Calculated properties

At the r2SCAN meta-GGA level, an iodine substitutional on tellurium (I_Te) (5-fold site) in Ba2 Sn1 Te3 in P-1, #2 (1 in 18) (remark: doubtful) shows an energy of substitution of 0.33 eV.
According to r²SCAN+D3(BJ), Al5InGa2Te2Se6 in Pm (remark: doubtful: it includes the strain energy of another functional's geometry) has an E_mix (ref. In3GaTeSe3 and Al3GaTeSe3, both R3m) of -2.682 meV per atom.
At the r2SCAN meta-GGA level, a neutral gold vacancy (V_Au) in Au1 Zn1 in P2_13, #198 (32-atom cell) shows an average outward displacement of the defect's nearest neighbors of -0.125 Å and a largest displacement of a host atom of 0.206 Å.
At the HISS level, a Cu4 Ge2 Ti3(10-10) slab in P-62m, #189 (5.3 Å film) shows a DOS within ~0.2 eV of E_F of 0.533 states/eV per atom.
At the r2SCAN meta-GGA level, a neutral oxygen vacancy (Vac_O) in a sheet of vanadium oxytrifluoride (40-atom cell) (remark: doubtful) shows an EA of 6.69 eV.
According to r2SCAN meta-GGA, W4Te5S3 in Cm has a m_h* (harmonic average over directions) of 1.470 m_0.
At the optPBE-vdW level, Zr3FeCu in C2/m (remark: doubtful: it includes the strain energy of another functional's geometry) shows an E_form of -0.13 eV atom⁻¹.
At the r2SCAN meta-GGA level, Co5 Nb1 Ru4 Ta2 in Pm, #6 shows a lattice parameter a of 5.283 Å, a b-axis length of 3.728 Å and a c lattice constant of 8.352 Å.
According to DFT (PBEsol), P substituting for O in Ca4IrO6 in R-3c (4.17% P) has a theoretical widest DOS gap near the Fermi level E_F of 1.528 eV and a theoretical highest occupied to lowest unoccupied eigenvalue gap of 0.000 eV.
At the DFT (PBEsol) level, a hydrogen substitutional on oxygen (H_O) (site 1 of 9) in breyite (calcium metasilicate) (1 in 36) (remark: doubtful) shows a total magnetization of the cell of 0.111 μ_B and a maximum site-projected spin moment of 0.013 μ_B.
According to r2SCAN meta-GGA, Sn1 Zr2 in I4/mcm, #140 has a lattice parameter a of 6.939 Å and a c lattice constant of 5.710 Å.
At the HSEsol level, a sheet of Tl5InS4 in C2/m (1 layer) shows a theoretical minimum direct energy gap of 1.773 eV.
At the r2SCAN meta-GGA level, a neutral aluminum vacancy (V_Al) (site 1 of 5) in Al5 Ga1 N6 in P3m1, #156 (48-atom cell, from the pure elements) shows a formation energy E_f of 9.11 eV.
According to r2SCAN meta-GGA, Fe substituting for Zn in ilmenite-type ZnSnO3 in R-3 (1 in 8) has a total magnetization of the cell of 4.074 μ_B and a maximum site-projected spin moment of 3.600 μ_B.
According to DFT (PBEsol), Al1 K1 S1 Se1 in C2, #5 has a theoretical band-gap energy of 2.94 eV.
At the HSE06 hybrid DFT level, a neutral sulfur vacancy (V_S) (next to 1 Cd and 3 Zn) in Cd2 S1 Se2 Zn1 in P3m1, #156 (36-atom cell, from the pure elements) (remark: doubtful: it includes the strain energy of another functional's geometry) shows a formation energy E_f of 3.11 eV.
According to DD-PBE0, Cu substituting for Au (site 1 of 2) in Ba4Au2AsP in P2/m (1 in 8) has a theoretical widest DOS gap near the Fermi level E_F of 1.217 eV and a theoretical highest occupied to lowest unoccupied eigenvalue gap of 1.217 eV.
According to HSE06 hybrid DFT, a Ba2 Bi1 Nb1 O6(010) slab in C2/m, #12 (9.0 Å film) has an EA of 3.12 eV.
According to BEEF-vdW, the (110) surface of MgScRhZn in F-43m (4.5 Å film) has a theoretical band-gap energy of 0.00 eV.
According to MACE-MPA-0 (machine-learned potential), a Ba1 Ir1 P2 Rh1(100) slab in I-4m2, #119 (5.9 Å film) (remark: doubtful: the cells may differ in a second way, such as a distortion that only some of them made, so their differences needn't come from the stated change) has a γ_surf of 0.97 J/m^2.
At the WC level, a neutral iridium vacancy (V_Ir) (next to 8 Ir and 4 Ni) in Ir6 Ni1 Ru1 in P4/mmm, #123 (32-atom cell) shows a DOS within ~0.4 eV of E_F of 1.136 states/eV per atom.
At the N12 level, a C2 Hf1 Sb2 Sc3(11-20) slab in P3m1, #156 (8.4 Å film) (remark: doubtful: it includes the strain energy of another functional's geometry) shows a γ_surf of 1.70 J/m^2.
At the DFT (PBEsol) level, a neutral Pb vacancy in Cs2MgPb in Cmcm (32-atom cell, from the pure elements) (remark: doubtful) shows a formation energy E_f of 1.56 eV.
At the DFT (PBEsol) level, Al4 Ni1 Sc2 Si2 in I4/mmm, #139 shows an elastic constant C33 of 227.8 GPa, an elastic constant C44 of 55.93 GPa, a ν (Hill average) of 0.250, a polycrystalline longitudinal sound velocity of 7.385 km s⁻¹, a transverse elastic wave velocity in the polycrystal of 4.263 km s⁻¹ and a θ_D^el of 556.3 K.